Computed values

crystal & symmetry & method & result \\
\hline
Ag6BiPS6 & R3, No. 146 & DFT-PBEsol & conduction-band effective mass 0.41 m_0 \\
K2Li2TiSe4 & C222, No. 21 & DFT-r2SCAN & median photon energy of the optical transitions 5.560 eV \\
iron diboride & Pmmn, No. 59 & DFT-PBEsol & D(E) averaged from about 0.2 eV below to about 0.2 eV above EF 0.304 states/eV per atom \\
InGa4AlP6 & Pmm2, No. 25 & DFT-PBEsol & E_f -0.39 eV/atom \\